Calculated properties

r²SCAN+rVV10 run on rutile (100) TiO2/ZrO2 SL, alternating 3 and 1 cation planes, zero stress, space group P2 (remark: not checked against measurements) finished: average Ti bond length = 1.955 Å, minimum Ti bond distance d_min = 1.874 Å, ECoN(Ti) = 5.7, largest Ti displacement magnitude u_max from ideal positions = 0.16 Å, average Zr bond length = 2.074 Å, minimum Zr bond distance d_min = 2.054 Å
r2SCAN meta-GGA run on Sr and Ge co-doped wurtzite GaN (8.33% and 8.33% of cation sites, respectively), zero external stress, random alloy modelled by one Ga40Sr4Ge4N48 SQS (remark: not checked against measurements) finished: k_t² = 1.5 %
r²SCAN on r²SCAN+rVV10 geometries run on bare, unpassivated (110) RuAl, Si atom (bonded to 3 H and N) of intact adsorbed SiH3(NEt2), surface coverage 1.00 nm⁻² (remark: at best metastable, as a reacted form is lower) finished: Bader charge on Si in the ground state = 2.72 e
RPBE//rev-vdW-DF2 run on CH2CH(ads) → CH2C(ads) + H(ads) on the Ir(111) surface finished: barrier height from the adsorbed reactant to the transition state = 0.19 eV
rev-vdW-DF2//r²SCAN+rVV10 run on Si(100)-(2×1), with one NH2 and one H on each dimer, and every NH2 on the same side of the row, reaction N-H* + HfCl4 → N-HfCl3* + HCl (first ligand exchange), 1.18 nm² cell (remark: not checked against measurements) finished: pre-reaction adsorption energy, negative when bound = -1.58 eV, reaction energy ΔE, separated reactants → separated products = 0.47 eV, reaction energy at the most stable site found, from separated reactants to separated products = 0.01 eV, E(adsorbed products) − E(separated reactants), before desorption = -0.65 eV, E_des of the gaseous product = 1.12 eV
optB88-vdW//r²SCAN+rVV10 run on clean Ru(0001) surface, reaction [C2H5S]* + Hf(NMe2)4 → NMe2* + [C2H5S]Hf(NMe2)3 (Hf(NMe2)4 = tetrakis(dimethylamido)hafnium) at a full inhibitor layer of diethyl sulfide (bound by Et2S → C2H5S* + C2H5*; 2.5 per nm²), less one molecule per cell,, 1.57 nm² surface unit cell (remark: not checked against measurements) finished: overall reaction energy, separated reactants to separated products = 1.17 eV
r2SCAN meta-GGA run on Cu at an W site in a-W64B20N16, unweighted average over sites (remark: not checked against measurements; a learned potential made the glass; only 2 sites gave a value; sites were chosen for an easy hop of the host's atom) finished: Eb(solute–V_W), neighbouring pair, positive for attraction = 0.14 eV, migration energy for exchange with a neighbouring W vacancy = 0.34 eV, vacancy-mechanism activation energy referenced to W self-diffusion, ΔEm − Eb with Eb positive for attraction = -0.60 eV
harmonic transition-state theory on r²SCAN+rVV10//rev-vdW-DF2 run on reaction TiCpCl3* + Si* → TiCpCl2* + SiCl* on Si-terminated C49-TiSi2(021) (axes a < c < b) (remark: the same calculation in rev-vdW-DF2 missed its lab check on barriers; the surface itself rearranges; a lower path, on which other bonds change too, may exist; the barrier may be too low, as DFT didn't follow the whole path) finished: log10 of the reverse reaction rate per site in s⁻¹ at unit coverages and 300 °C = -6.3
ωB97M-V//ωB97X-D3(BJ) run on gas-phase dissociative ionization e⁻ + BMe2F → BMe2⁺ + F + 2 e⁻ (remark: not checked against measurements) finished: Eth (thermochemical, 0 K) = 13.22 eV
PBE0-D3(BJ) run on the gas-phase reaction Co(CO)2(NO)(PEt3) → Co(CO)(NO)(PEt3) + CO (remark: this method missed its lab check; the functionals disagree widely) finished: bond dissociation enthalpy at 298 K = 157.2 kJ/mol, reaction entropy at 298 K and 1 bar = 169 J/(mol K)
scalar-relativistic r²SCAN run on an isolated pair of neutral Be and Ir atoms, lowest electronic state found, positive if the Ir end is positive finished: net electric dipole at a pair distance of 1.6 Å = -0.35 D
ωB97X-D3(BJ) run on gaseous NbF2⁻, triplet, anion of: niobium difluoride finished: ZPE = 0.081 eV
rev-vdW-DF2 run on hydroxylated α-Al2O3(0001) (15.3 bridging OH/nm²), band of the bend of OH bonded to two Al and Hf (mixed with the skeletal bend at CH bonded to two C; the 3rd highest in wavenumber of 3 such; 3 modes per cell) at the reacting site after the step O-H* + Hf(MeCp)2Me(OMe) → O-Hf(MeCp)2(OMe)* + CH4, 1.4 nm² supercell (remark: such values missed their lab check in r2SCAN+rVV10; the product may have lower forms) finished: intensity-weighted centroid of the harmonic frequencies = 842 cm-1
HSE06 ΔSCF run on SiO2/Si3N4 interface, Si atom (bonded to 3 O at 1.62 to 1.67 Å and 1 Si at 2.35 Å; 1.4 Å from the defect's centre; 3.1 Å into the amorphous SiO2 from the interface) at an O vacancy (charge 0; 4.0 Å into the amorphous SiO2 from the interface) in a stack (remark: atoms' shifts narrowly missed their lab check; one small model of the interface; the frozen core made Si's shifts 12% too large in test molecules) finished: Si 2p binding energy shift with respect to the same atom without the defect = -0.56 eV
ωB97M-V//ωB97X-D3(BJ) run on gaseous Ti(MeCp)I2, name: diiodo(methylcyclopentadienyl)titanium (remark: not checked against measurements) finished: adiabatic IP = 7.64 eV
a collision-limit estimate on r²SCAN-D4//PBE0-D3(BJ) run on gas-phase reaction Si(NMe2)3(OCH2CF3) → Si(NMe2)3 + OCH2CF3 (remark: not checked against measurements) finished: log₁₀ of the upper-bound high-pressure-limit rate coefficient in s⁻¹ at 200 °C = -31.8, log₁₀ of the upper-bound high-pressure-limit rate coefficient in s⁻¹ at 300 °C = -22.5, log₁₀ of the upper-bound high-pressure-limit rate coefficient in s⁻¹ at 400 °C = -16.0